Simulation summary

hydroxylated (-111) face of monoclinic-phase HfO2 bearing 2.3 terminal and 2.3 bridging OH groups per square nanometer, surface O atom (bonded to H and Hf, and to Si of the adsorbate; donating an H bond to Cl; 0.1 Å above the adsorbate-free surface's top heavy atom) beside reacted SiCl4 (split into Cl3Si (on Hf and O) and Cl (on Hf)), adsorption density 0.76 nm⁻²; HSE06 ΔSCF on r2SCAN+rVV10 geometries (remark: its lab check passed, but had no case like this; other products may be lower); E_B(O 1s) (adsorbate-free surface E_vac = 0, calibrated to one experimental line) 537.84 eV; O 1s CLS relative to the substrate component 2.64 eV
a-SiO2 slab with 4.1 surface OH per nm², reaction O-H* + Hf(NMe2)4 → O-Hf(NMe2)3* + HNMe2 (Hf(NMe2)4 = tetrakis(dimethylamido)hafnium) at a full inhibitor layer of 1,3-diisopropylimidazol-2-ylidene (bound by IiPr + H* → C9H17N2*; 0.7 per nm²), 1.45 nm² supercell; rev-vdW-DF2//r2SCAN+rVV10 (remark: not checked against measurements; from a constrained structure, not a true saddle; one patch of a glass that a learned potential made; the slab has a lower form); transition-state energy referenced to the reactants at infinite separation -0.96 eV; ΔE‡ (from the adsorbed state) 0.26 eV
H-covered (0001) face of 4H-SiC, reaction SiH4(g) + H* → SiH3* + H2(g) (exchange with a surface group; the molecule's Si atom gives one of its own H atoms to the leaving group, and takes the surface's) at a surface Si atom, 0.98 nm² surface cell; RPBE//r2SCAN+rVV10 (remark: not checked against measurements; the saddle covers only part of the step); transition-state energy relative to the adsorbed state 2.26 eV; apparent barrier referenced to separated reactants 2.32 eV; reverse barrier from the adsorbed products 0.12 eV; energetic span δE, max(E_j − E_i) with state j after state i, desorption included 2.32 eV
p(2×1)-O/Mo(110) (0.5 ML, threefold hollow), O atom (bonded to H and S; donating an H bond to O) of intact adsorbed MeSO3H, adsorption density 0.89 nm⁻²; PBEsol ΔSCF on r2SCAN+rVV10 geometries (remark: not checked against measurements; at best metastable, as a reacted form is lower); core-level O 1s binding-energy shift (relative to O bonded to H and S in gaseous MeSO3H, after adding the adsorbate-free surface's work function) -1.94 eV
amorphous form of InGaZnO4, O atom (neighbours Zn at 2.03 Å (which has 5 O), In at 2.16 Å (5 O), Zn at 2.17 Å (5 O), In at 2.27 Å (5 O); 2.69 Å from the defect) at interstitial H (charge -1; as H on metal; nearest metals In at 1.9 Å, In at 2.0 Å, Zn at 3.3 Å, Zn at 3.3 Å and Ga at 3.3 Å); HSE06 ΔSCF on r2SCAN geometries (remark: not checked against measurements; a learned potential made the glass; usually not the lowest form at this charge; without the cell's charged background, about 0.2 eV higher per unit of positive charge); core-electron binding energy shift ΔCEBE of O 1s from the O mean in the defect-free film -0.92 eV
Pnma Rh2Si(010) with one adsorbed H atom per cell, A = 80 Å² per surface cell; PBEsol + Boltzmann transport (remark: the same calculation in r2SCAN missed its lab check on pure metals; a wider cell would probably scatter more); diffuse scattering fraction 1 - p (0 for specular scattering) 0.526; dρ/d(1/t) per surface in the thick-film limit, averaged over transport directions 11.95 μΩ cm nm; Δρ·d per surface, thick-film limit, I ∥ [100] 16.38 μΩ cm nm; Δρ·d per surface, thick-film limit, I ∥ [001] 7.54 μΩ cm nm; diffuse electron scattering cross section per defect 7.4 Å²; added resistivity × thickness versus the clean surface, scaled to one defect per nm² 1.68 μΩ cm nm
gas-phase dissociative ionization e⁻ + Mo(MeCp)(CO) → Mo(CO) + MeCp⁺ + 2 e⁻; B2GP-PLYP-D3(BJ)//ωB97X-D3(BJ) (remark: not checked against measurements; a ground state's spin is unsure; spin-contaminated); 0 K thermochemical limit for the reaction 12.43 eV
gas-phase addition of SiH2Cl2 to WOCl4 to form W(SiH2ClO)Cl5; transition-state theory with Eckart tunneling on ωB97M-V//ωB97X-D3(BJ) (remark: not checked against measurements; may be far slower at low pressure); log10 of the per-collision reaction probability at 100 °C in the high-pressure limit -19.1; log10 of the per-collision reaction probability at 200 °C in the high-pressure limit -16.3; log10 of the per-collision reaction probability at 300 °C in the high-pressure limit -14.5; log10 of the per-collision reaction probability at 400 °C in the high-pressure limit -13.1